Relaxed structures from a DFT study of an O vacancy near the interface of SiO2 on Si(001)

They can include metastable forms and reference structures, such as a clean host or a free molecule. Learned potentials proposed many of the starting structures, and made any amorphous part.

A reaction's end (ClH7O85Si166), relaxed in r2SCAN:
259
Lattice="12.1738 0 0 0 12.1738 0 -0.3008 0.1299 29.8115" pbc="T T T"
O 0.98 8.335 0.001
O 5.973 6.071 0.097
Si 9.369 11.252 0.102
O 3.818 1.392 0.201
Si 2.472 8.963 0.407
Si 2.267 0.928 0.526
O 10.426 10.092 0.476
Si 4.485 5.552 0.64
Si 11.743 7.683 0.636
Si 7.123 10.568 0.619
Si 5.297 1.924 0.687
Si 11.915 3.914 0.727
Si 7.463 6.62 0.661
Si 9.567 3.288 0.889
O 9.884 0.31 1.003
Si 2.325 10.991 1.682
Si 3.526 7.345 1.822
Si 6.119 0.08 1.915
Si 1.121 2.435 1.939
Si 7.21 8.591 1.925
Si 10.915 9.437 1.922
Si 8.419 4.97 2.027
Si 12.112 5.871 1.983
Si 4.83 3.735 2.067
Si 9.667 1.396 2.212
Si 4.179 11.563 3.143
Si 5.333 8.012 3.237
Si 0.518 10.423 3.166
Si 2.924 3.14 3.308
Si 1.773 6.644 3.259
Si 9.044 9.093 3.327
Si 7.809 0.688 3.426
Si 11.588 1.783 3.442
Si 6.651 4.285 3.405
Si 10.254 5.557 3.382
Si 1.127 8.552 4.543
Si 3.547 1.221 4.558
Si 5.998 6.18 4.637
Si 4.753 9.805 4.626
Si 10.88 3.678 4.687
Si 2.37 4.917 4.718
Si 8.442 10.961 4.666
Si 12.123 12.114 4.724
Si 7.207 2.48 4.782
Si 9.655 7.344 4.758
Si 1.78 0.611 6.015
Si 5.332 1.834 6.016
Si 0.524 4.305 6.042
Si 4.207 5.529 6.033
Si 11.524 7.973 6.02
Si 2.932 9.158 5.973
Si 6.594 10.369 6.01
Si 10.257 11.559 6.049
Si 9.067 3.069 6.072
Si 7.804 6.734 6.058
Si 9.66 1.23 7.403
Si 1.143 2.454 7.367
Si 4.777 3.677 7.376
Si 8.429 4.895 7.408
Si -0.073 6.132 7.387
Si 3.567 7.35 7.374
Si 7.205 8.558 7.407
Si 10.878 9.758 7.42
Si 2.356 10.969 7.381
Si 5.98 12.195 7.377
Si 7.806 0.641 8.741
Si 11.491 1.856 8.741
Si 2.958 3.08 8.736
Si 10.269 5.513 8.742
Si 1.754 6.719 8.745
Si 6.6 4.263 8.755
Si 5.388 7.933 8.763
Si 9.039 9.147 8.773
Si 0.53 10.397 8.759
Si 4.167 11.578 8.751
Si -0.073 0.059 10.121
Si 3.564 1.257 10.098
Si 7.208 2.456 10.133
Si 10.89 3.685 10.108
Si 2.364 4.89 10.116
Si 5.983 6.081 10.125
Si 9.629 7.295 10.123
Si 1.124 8.544 10.084
Si 4.782 9.762 10.108
Si 8.428 11.002 10.103
Si 11.474 7.912 11.435
Si 2.95 9.129 11.435
Si 1.748 0.684 11.484
Si 5.368 1.854 11.493
Si 9.051 3.09 11.465
Si 0.558 4.262 11.48
Si 4.169 5.478 11.517
Si 7.808 6.668 11.499
Si 6.599 10.396 11.459
Si 10.255 11.635 11.456
Si 10.822 9.752 12.732
Si 2.353 10.976 12.736
Si 9.686 1.304 12.841
Si -0.05 6.093 12.801
Si 3.541 7.329 12.838
Si 7.174 8.54 12.772
Si 5.998 12.214 12.849
Si 1.173 2.485 12.932
Si 4.754 3.648 12.912
Si 8.421 4.846 12.909
Si 0.503 10.345 14.008
Si 8.981 9.185 14.088
Si 4.134 11.551 14.144
Si 7.849 0.725 14.177
Si 10.331 5.49 14.165
Si 1.739 6.686 14.219
Si 5.371 7.961 14.164
Si 11.487 1.911 14.267
Si 6.565 4.217 14.298
Si 2.983 3.053 14.391
Si 9.683 7.376 15.387
Si 1.101 8.578 15.436
Si 8.406 11.03 15.445
Si -0.117 12.103 15.401
Si 5.974 6.161 15.515
Si 4.783 9.764 15.551
Si 3.572 1.091 15.655
Si 7.158 2.373 15.75
Si 10.929 3.763 15.683
Si 2.387 4.967 15.734
Si 7.941 6.589 16.687
Si 11.33 8.361 16.718
Si 2.839 9.318 16.809
Si 6.469 10.895 16.763
Si 10.328 11.3 16.758
Si 1.75 12.214 16.783
Si 8.881 3.551 16.892
Si 5.561 0.998 16.977
Si 4.296 5.568 17.043
Si 0.572 4.442 17.164
O 8.266 5.055 17.157
O 10.792 9.802 17.27
O 2.337 10.78 17.323
H 4.759 4.327 17.736
O 7.863 7.614 17.959
H 10.098 12.153 17.951
O 1.116 0.655 18.146
O 1.039 3.216 18.148
O 11.673 7.521 18.058
O 3.048 8.371 18.154
O 6.929 10.159 18.173
O 9.222 3.07 18.424
Si 11.844 6.051 18.691
Si 4.166 7.3 18.669
Si 7.042 8.687 18.84
Si 1.543 1.949 19.002
O 10.359 5.453 18.958
O 5.533 8.116 18.957
O 3.165 1.906 19.085
Si 4.641 1.224 19.169
Si 9.705 4.111 19.579
O 4.45 11.916 19.847
O 0.421 6.294 20.105
O 5.57 2.12 20.16
O 3.782 6.743 20.193
O 7.791 8.83 20.261
O 0.765 1.772 20.417
O 10.86 3.392 20.417
H 2.7 5.222 20.36
O 8.469 4.584 20.473
H 2.152 11.063 20.553
O 6.176 5.794 20.739
Cl 2.333 4.069 20.811
O 7.969 1.471 21.045
H 2.361 8.011 21.033
O 10.554 0.878 21.136
O 8.742 11.153 21.116
Si 3.472 11.416 21.069
Si 11.556 2.15 21.156
Si 4.861 6.446 21.42
Si 6.519 2.036 21.47
Si 7.305 4.922 21.508
Si 9.08 0.459 21.644
Si 0.455 6.993 21.567
O 1.627 8.101 21.646
Si 8.095 9.745 21.562
O 4.128 10.132 21.801
O 11.23 7.723 21.918
O 6.685 3.533 22.062
O 3.34 0.444 22.155
O 5.218 7.812 22.168
O 6.701 10.001 22.33
O 4.274 5.378 22.458
O 5.859 1.089 22.616
O 9.119 9.052 22.586
Si 5.257 9.355 22.635
O 11.807 2.641 22.679
O 0.667 5.813 22.652
O 7.788 5.814 22.77
Si 4.338 1.178 23.192
O 3.947 2.738 23.198
O 9.979 4.543 23.189
Si 10.372 8.242 23.179
O 8.998 0.566 23.261
Si 3.952 4.286 23.608
Si 11.042 3.5 23.821
Si 8.977 5.63 23.852
Si 1.077 5.366 24.137
O 9.782 7.01 24.06
O 2.488 4.611 24.184
O 11.303 9.12 24.185
O 5.006 9.446 24.237
O 11.292 0.219 24.429
O 4.239 0.454 24.646
Si 9.852 0.939 24.574
O 10.148 2.518 24.739
O -0.042 4.32 24.689
O 5.056 4.472 24.785
O 1.7 11.989 24.932
O 1.153 6.68 25.052
O 4.829 7.043 25.139
O 8.399 5.125 25.267
Si 5.45 8.497 25.476
O 7.076 8.478 25.617
Si 0.222 12.15 25.574
Si 3.089 12.271 25.731
Si 11.187 9.366 25.795
O 9.076 0.459 25.886
Si 4.955 5.628 25.909
O 9.594 9.427 26.05
O -0.236 10.739 26.262
O 0.317 1.307 26.54
Si 1.113 7.378 26.5
O 2.26 8.52 26.533
O 11.856 8.137 26.63
Si 8.093 9.267 26.609
O 2.91 1.388 26.706
Si 7.763 5.084 26.746
O 3.326 10.998 26.696
O 3.663 5.301 26.8
O 6.296 5.763 26.793
O 7.47 10.754 26.798
O 4.825 8.958 26.902
O 7.47 3.558 27.177
Si 8.288 12.1 27.169
Si 3.332 9.484 27.26
Si 1.558 1.923 27.433
O 1.752 3.546 27.595
O 1.357 6.207 27.616
O 7.276 1.037 27.745
Si 2.458 5.011 27.826
O 8.756 5.879 27.756
O 8.207 8.487 28.018
O 9.331 11.729 28.349
Si 7.29 2.518 28.392
Si 8.753 7.157 28.787
O 1.276 1.209 28.865
O 3.029 9.418 28.852
H -0.159 4.282 29.13
O 5.896 2.612 29.23
H 6.037 10.48 29.187
O 8.565 2.795 29.342
O 3.138 5.141 29.295
O 10.279 7.421 29.329

A reaction's end (ClH7O85Si166), relaxed in r2SCAN:
259
Lattice="12.1738 0 0 0 12.1738 0 -0.3008 0.1299 29.8115" pbc="T T T"
O 0.975 8.337 0.001
O 5.985 6.076 0.105
Si 9.369 11.265 0.094
O 3.818 1.399 0.205
Si 2.469 8.959 0.407
Si 2.268 0.935 0.538
O 10.432 10.108 0.464
Si 4.496 5.561 0.642
Si 11.734 7.691 0.63
Si 7.127 10.574 0.619
Si 5.295 1.932 0.696
Si 11.918 3.92 0.728
Si 7.468 6.622 0.686
Si 9.572 3.295 0.892
O 9.886 0.322 0.994
Si 2.333 10.992 1.678
Si 3.53 7.35 1.823
Si 6.125 0.087 1.915
Si 1.127 2.446 1.946
Si 7.213 8.601 1.93
Si 10.916 9.45 1.912
Si 8.425 4.971 2.04
Si 12.113 5.88 1.977
Si 4.832 3.744 2.071
Si 9.673 1.402 2.21
Si 4.187 11.567 3.139
Si 5.337 8.019 3.239
Si 0.525 10.426 3.157
Si 2.93 3.148 3.312
Si 1.777 6.648 3.255
Si 9.052 9.104 3.323
Si 7.817 0.695 3.425
Si 11.594 1.788 3.441
Si 6.655 4.289 3.411
Si 10.262 5.563 3.384
Si 1.137 8.558 4.536
Si 3.559 1.226 4.554
Si 6.008 6.188 4.638
Si 4.763 9.813 4.625
Si 10.892 3.685 4.685
Si 2.38 4.925 4.717
Si 8.453 10.969 4.662
Si -0.037 12.117 4.716
Si 7.22 2.485 4.783
Si 9.667 7.354 4.753
Si 1.794 0.614 6.007
Si 5.346 1.837 6.012
Si 0.538 4.31 6.037
Si 4.218 5.534 6.033
Si 11.537 7.979 6.013
Si 2.942 9.162 5.967
Si 6.607 10.375 6.006
Si 10.272 11.563 6.038
Si 9.081 3.078 6.069
Si 7.817 6.744 6.054
Si 9.683 1.235 7.388
Si 1.161 2.458 7.356
Si 4.795 3.68 7.372
Si 8.447 4.908 7.403
Si -0.055 6.14 7.379
Si 3.582 7.359 7.37
Si 7.22 8.567 7.404
Si 10.893 9.765 7.411
Si 2.37 10.973 7.372
Si 5.998 12.2 7.372
Si 7.835 0.647 8.725
Si 11.513 1.857 8.727
Si 2.975 3.079 8.727
Si 6.621 4.27 8.748
Si 10.292 5.523 8.735
Si 1.77 6.728 8.738
Si 0.545 10.402 8.749
Si 4.184 11.579 8.739
Si 5.403 7.94 8.76
Si 9.058 9.155 8.766
Si -0.053 0.062 10.11
Si 3.579 1.253 10.087
Si 7.246 2.461 10.115
Si 10.916 3.687 10.088
Si 2.388 4.895 10.098
Si 6.006 6.088 10.118
Si 9.66 7.308 10.115
Si 1.141 8.554 10.077
Si 4.798 9.771 10.103
Si 8.454 11.014 10.093
Si 11.499 7.931 11.44
Si 2.963 9.142 11.431
Si 6.623 10.41 11.441
Si 1.766 0.67 11.48
Si 5.401 1.851 11.453
Si 9.089 3.094 11.455
Si 0.585 4.26 11.454
Si 4.188 5.483 11.503
Si 7.844 6.67 11.482
Si 10.281 11.644 11.45
Si 7.219 8.552 12.735
Si 10.858 9.778 12.747
Si 9.717 1.309 12.838
Si -0.027 6.086 12.771
Si 3.558 7.34 12.821
Si 2.362 10.971 12.76
Si 6.009 12.224 12.829
Si 1.198 2.483 12.904
Si 4.805 3.638 12.866
Si 8.466 4.852 12.896
Si 5.418 7.974 14.104
Si 9.006 9.21 14.078
Si 0.522 10.351 14.072
Si 4.157 11.556 14.147
Si 7.853 0.744 14.15
Si 10.378 5.493 14.163
Si 1.752 6.667 14.191
Si 11.525 1.926 14.258
Si 3.043 3.011 14.326
Si 6.603 4.223 14.261
Si 6.027 6.185 15.44
Si 9.737 7.402 15.363
Si 8.4 11.06 15.423
Si 1.105 8.525 15.465
Si 4.843 9.753 15.508
Si -0.071 12.156 15.454
Si 2.54 4.943 15.628
Si 3.583 1.083 15.676
Si 7.169 2.385 15.729
Si 11.001 3.773 15.684
Si 7.977 6.614 16.613
Si 2.912 9.239 16.734
Si 10.31 11.393 16.726
Si 8.909 3.563 16.845
Si 11.307 8.432 16.756
Si 6.479 10.918 16.768
Si 1.798 12.159 16.869
Si 5.564 1.03 17.004
Si 4.404 5.569 16.996
Si 0.867 4.184 17.101
O 8.288 5.069 17.058
O 10.788 9.899 17.224
O 2.416 10.699 17.222
H 4.928 4.312 17.607
O 0.824 2.701 17.785
H -0.124 5.434 17.784
O 7.904 7.632 17.893
H 10.055 12.235 17.924
O 3.119 8.33 18.089
O 11.468 7.726 18.226
O 6.954 10.169 18.166
O 1.339 0.363 18.397
O 9.161 3.113 18.408
Si 4.228 7.275 18.647
Cl 2.118 4.872 18.837
Si 7.09 8.685 18.806
Si 11.461 6.291 18.902
Si 1.533 1.844 18.993
O 10.034 5.59 19.043
O 5.596 8.099 18.952
Si 4.593 1.3 19.198
O 3.137 2.059 19.157
Si 9.549 4.138 19.6
O 4.365 11.981 19.838
O 5.532 2.161 20.209
O 3.777 6.817 20.166
O 7.889 8.821 20.206
O 0.092 6.281 20.255
O 0.735 1.969 20.39
O 10.799 3.505 20.374
O 8.311 4.461 20.543
H 2.135 10.974 20.562
O 6.064 5.731 20.824
H 2.384 7.781 20.948
O 10.505 0.969 21.075
O 7.917 1.507 21.092
Si 11.496 2.258 21.114
O 8.695 11.19 21.076
Si 3.445 11.376 21.06
Si 4.718 6.396 21.428
Si 6.459 2.038 21.531
Si 8.121 9.744 21.519
Si 9.055 0.487 21.62
Si 7.197 4.887 21.6
O 1.671 8.005 21.563
Si 0.457 6.96 21.671
O 4.174 10.104 21.742
O 11.315 7.751 22.133
O 3.276 0.365 22.186
O 6.591 3.51 22.202
O 3.985 5.275 22.332
O 5.1 7.716 22.262
O 6.709 9.867 22.28
O 5.789 1.049 22.632
O 11.736 2.711 22.648
O 9.185 9.13 22.553
Si 5.243 9.287 22.615
O 0.758 5.718 22.658
O 7.734 5.827 22.804
O 9.011 0.531 23.239
Si 4.264 1.139 23.199
O 3.846 2.697 23.173
O 9.974 4.645 23.191
Si 10.356 8.314 23.28
Si 3.855 4.249 23.581
Si 10.979 3.542 23.814
Si 8.939 5.687 23.876
O 9.677 7.099 24.12
Si 1.053 5.327 24.189
O 5.02 9.463 24.218
O 2.442 4.539 24.298
O 11.256 9.206 24.291
O 11.273 0.261 24.472
Si 9.817 0.952 24.566
O 4.192 0.454 24.67
O 10.059 2.545 24.687
O -0.102 4.314 24.722
O 5.025 4.522 24.676
O 1.657 11.999 24.987
O 1.089 6.68 25.056
O 4.798 7.07 25.134
O 8.403 5.119 25.28
Si 5.441 8.516 25.467
O 7.066 8.488 25.634
Si 0.185 12.192 25.631
Si 3.055 12.283 25.767
O 9.024 0.474 25.87
Si 4.934 5.633 25.853
Si 11.163 9.418 25.901
O 9.574 9.44 26.166
O 11.892 10.803 26.359
Si 1.108 7.397 26.501
O 2.264 8.531 26.497
O 0.289 1.364 26.57
O 2.889 1.407 26.732
Si 7.745 5.092 26.748
O 6.272 5.753 26.74
O 11.867 8.175 26.686
Si 8.051 9.278 26.658
O 3.302 11.015 26.732
O 3.665 5.274 26.767
O 7.432 10.769 26.818
O 4.819 8.985 26.891
O 7.459 3.57 27.19
Si 8.261 12.114 27.171
Si 3.322 9.489 27.257
Si 1.543 1.952 27.46
O 1.744 3.571 27.618
O 1.381 6.23 27.612
O 7.258 1.052 27.758
Si 2.474 5.026 27.819
O 8.72 5.905 27.759
O 8.134 8.496 28.068
O 9.32 11.747 28.339
Si 7.283 2.531 28.405
Si 8.731 7.168 28.807
O 3.02 9.39 28.845
O 1.264 1.226 28.885
H -0.159 4.287 29.129
O 5.891 2.632 29.243
H 6.032 10.486 29.193
O 8.563 2.805 29.347
O 3.166 5.163 29.279
O 10.268 7.439 29.319

A reaction's end (ClH7O85Si166), relaxed in r2SCAN:
259
Lattice="12.1738 0 0 0 12.1738 0 -0.3008 0.1299 29.8115" pbc="T T T"
O 0.975 8.33 0.001
O 5.967 6.068 0.095
Si 9.368 11.249 0.102
O 3.811 1.388 0.201
Si 2.465 8.963 0.406
Si 2.261 0.923 0.53
O 10.424 10.088 0.476
Si 4.477 5.551 0.636
Si 11.74 7.677 0.639
Si 7.121 10.566 0.619
Si 5.292 1.92 0.687
Si 11.911 3.912 0.73
Si 7.458 6.616 0.657
Si 9.563 3.283 0.892
O 9.882 0.306 1.004
Si 2.321 10.988 1.687
Si 3.522 7.345 1.82
Si 6.115 0.077 1.915
Si 1.117 2.433 1.942
Si 7.206 8.588 1.923
Si 10.911 9.433 1.923
Si 8.415 4.968 2.027
Si 12.109 5.868 1.988
Si 4.824 3.734 2.063
Si 9.664 1.392 2.214
Si 4.175 11.561 3.145
Si 5.329 8.01 3.236
Si 0.512 10.42 3.169
Si 2.921 3.138 3.309
Si 1.77 6.644 3.261
Si 9.04 9.091 3.328
Si 7.804 0.686 3.428
Si 11.583 1.781 3.445
Si 6.645 4.283 3.404
Si 10.248 5.555 3.384
Si 1.123 8.551 4.546
Si 3.543 1.22 4.56
Si 5.994 6.178 4.638
Si 4.75 9.802 4.628
Si 10.875 3.676 4.69
Si 2.367 4.915 4.719
Si 8.438 10.959 4.668
Si 12.119 12.112 4.728
Si 7.202 2.479 4.782
Si 9.651 7.342 4.76
Si 1.776 0.61 6.018
Si 5.328 1.833 6.018
Si 0.52 4.304 6.043
Si 4.203 5.528 6.035
Si 11.519 7.972 6.022
Si 2.928 9.157 5.976
Si 6.59 10.367 6.013
Si 9.061 3.067 6.074
Si 7.799 6.733 6.059
Si 10.252 11.558 6.052
Si 9.655 1.229 7.407
Si 1.138 2.454 7.37
Si 4.773 3.676 7.379
Si 8.424 4.894 7.41
Si 12.097 6.131 7.39
Si 3.564 7.349 7.377
Si 7.201 8.557 7.41
Si 10.874 9.757 7.423
Si 2.354 10.968 7.385
Si 5.976 12.194 7.38
Si 7.801 0.641 8.745
Si 11.486 1.856 8.745
Si 2.954 3.079 8.74
Si 10.264 5.513 8.744
Si 1.75 6.718 8.748
Si 6.595 4.263 8.758
Si 5.384 7.933 8.767
Si 9.035 9.146 8.776
Si 0.527 10.397 8.762
Si 4.164 11.578 8.757
Si -0.077 0.059 10.124
Si 3.56 1.257 10.104
Si 7.204 2.457 10.136
Si 10.885 3.687 10.112
Si 2.36 4.889 10.12
Si 5.978 6.081 10.129
Si 9.626 7.294 10.127
Si 1.122 8.543 10.087
Si 4.78 9.761 10.114
Si 8.422 11.001 10.107
Si 11.473 7.91 11.438
Si 2.946 9.129 11.441
Si 1.744 0.684 11.49
Si 5.365 1.857 11.498
Si 9.045 3.094 11.47
Si 0.554 4.261 11.485
Si 4.164 5.479 11.522
Si 7.803 6.668 11.502
Si 6.595 10.395 11.469
Si 10.251 11.634 11.456
Si 10.82 9.752 12.733
Si 2.349 10.976 12.742
Si 9.682 1.305 12.838
Si -0.051 6.092 12.807
Si 3.538 7.33 12.845
Si 7.172 8.536 12.781
Si 1.17 2.485 12.939
Si 4.751 3.651 12.919
Si 8.412 4.849 12.917
Si 5.993 12.216 12.854
Si 0.497 10.346 14.013
Si 8.985 9.18 14.093
Si 7.848 0.727 14.177
Si 10.326 5.492 14.167
Si 1.737 6.686 14.229
Si 5.368 7.96 14.173
Si 4.127 11.557 14.151
Si 11.48 1.905 14.267
Si 6.555 4.227 14.312
Si 2.98 3.058 14.4
Si 9.688 7.373 15.4
Si 1.097 8.581 15.441
Si 8.409 11.03 15.439
Si -0.126 12.1 15.408
Si 5.957 6.167 15.542
Si 4.781 9.767 15.551
Si 3.559 1.094 15.666
Si 10.915 3.756 15.676
Si 2.393 4.973 15.748
Si 7.151 2.374 15.751
Si 7.939 6.592 16.695
Si 11.337 8.357 16.739
Si 2.837 9.328 16.805
Si 6.475 10.898 16.752
Si 10.323 11.293 16.766
Si 1.733 12.22 16.799
Si 8.872 3.55 16.894
Si 5.56 0.992 16.972
Si 0.563 4.417 17.144
Si 4.284 5.577 17.089
O 8.26 5.054 17.159
O 10.79 9.796 17.286
O 2.336 10.789 17.323
H 4.76 4.325 17.749
O 7.888 7.618 17.968
H 10.088 12.147 17.958
O 1.024 3.178 18.112
O 11.697 7.519 18.087
O 3.037 8.386 18.147
O 1.083 0.635 18.168
O 6.962 10.175 18.159
O 9.215 3.074 18.429
Si 11.83 6.025 18.668
Si 4.155 7.335 18.701
Si 7.052 8.701 18.826
O 5.541 8.145 18.901
Si 1.534 1.937 19.009
O 10.337 5.466 18.958
O 3.155 1.82 19.085
Si 4.65 1.183 19.169
Si 9.675 4.126 19.582
O 4.498 11.878 19.86
O 0.43 6.191 20.108
O 5.551 2.111 20.16
H 1.681 5.063 20.319
O 3.777 6.907 20.251
O 7.775 8.846 20.26
O 0.754 1.822 20.424
O 10.831 3.423 20.435
Cl 2.634 4.175 20.415
O 8.426 4.609 20.453
H 2.189 11.027 20.538
O 6.109 5.784 20.75
O 7.962 1.484 21.038
H 2.375 7.968 21.043
O 10.546 0.898 21.133
O 8.737 11.167 21.121
Si 3.501 11.384 21.07
Si 11.542 2.176 21.159
Si 4.816 6.471 21.449
Si 6.508 2.037 21.466
Si 7.264 4.931 21.499
O 1.57 8.134 21.549
Si 9.074 0.475 21.643
Si 0.466 6.967 21.557
Si 8.098 9.754 21.561
O 4.15 10.107 21.822
O 11.222 7.631 21.93
O 3.349 0.422 22.144
O 6.665 3.534 22.057
O 5.261 7.793 22.24
O 6.723 9.998 22.366
O 4.199 5.413 22.488
O 9.149 9.048 22.547
O 5.86 1.087 22.616
O 0.788 5.774 22.602
O 11.794 2.662 22.683
Si 5.28 9.345 22.669
O 7.757 5.817 22.762
O 3.944 2.746 23.139
Si 4.332 1.181 23.175
O 9.951 4.548 23.176
Si 10.367 8.216 23.171
O 8.994 0.59 23.26
Si 3.939 4.279 23.608
Si 11.021 3.519 23.819
Si 8.944 5.629 23.844
Si 1.099 5.354 24.126
O 9.746 7.01 24.062
O 2.476 4.543 24.226
O 11.309 9.096 24.163
O 5.015 9.454 24.268
O 11.287 0.229 24.424
O 4.228 0.48 24.64
Si 9.85 0.952 24.576
O 10.145 2.531 24.749
O -0.071 4.365 24.671
O 5.055 4.463 24.775
O 1.697 11.992 24.925
O 1.179 6.689 25.012
O 4.82 7.038 25.157
O 8.378 5.114 25.259
Si 5.451 8.488 25.497
O 7.077 8.459 25.632
Si 0.218 12.147 25.565
Si 3.086 12.274 25.724
Si 11.191 9.352 25.773
O 9.077 0.464 25.886
Si 4.953 5.613 25.908
O 9.598 9.413 26.031
O -0.236 10.727 26.237
O 0.31 1.295 26.543
Si 1.125 7.371 26.471
O 2.267 8.515 26.524
O 11.864 8.123 26.603
Si 8.101 9.259 26.606
O 2.903 1.379 26.713
Si 7.758 5.074 26.746
O 3.331 10.992 26.676
O 3.665 5.27 26.798
O 6.289 5.747 26.797
O 7.481 10.747 26.788
O 4.828 8.951 26.924
O 7.473 3.547 27.178
Si 8.291 12.096 27.168
Si 3.331 9.484 27.258
Si 1.551 1.911 27.439
O 1.743 3.534 27.602
O 1.357 6.193 27.581
O 7.275 1.028 27.747
O 8.753 5.877 27.748
Si 2.453 4.998 27.819
O 8.224 8.489 28.02
O 9.333 11.725 28.348
Si 7.288 2.508 28.394
Si 8.754 7.151 28.785
O 3.012 9.428 28.847
O 1.267 1.198 28.87
H -0.163 4.283 29.133
O 5.891 2.605 29.227
H 6.037 10.478 29.185
O 8.56 2.787 29.346
O 3.126 5.148 29.29
O 10.279 7.409 29.331
